DFT-PBE run on rhombohedral Sn₂GeSiO₆ in R3 (remark: doubtful: it includes the strain energy of another functional's geometry) finished: formation energy per atom = -1.7 eV atom⁻¹